DFT results

According to DFT-HSE06, a (100) film of NiAu2In (about 8 Å thick ({110} on the underlying tetragonal axes), with Ag for the outermost In) has a calculated band gap of 0.00 eV.

At the DFT-HSE06 level, NbRuNiAl (I-4m2, tetragonal) shows a calculated band gap of 0.00 eV.

According to DFT (LDA), the (11-20) surface of Y2TeS (P63/mmc) (6.0 Å film) has a calculated band gap of 0.00 eV.

According to DFT-HSE06, the (11-20) surface of TiBiSe2 (P-6m2) (3.5 Å film) has a calculated band gap of 0.00 eV.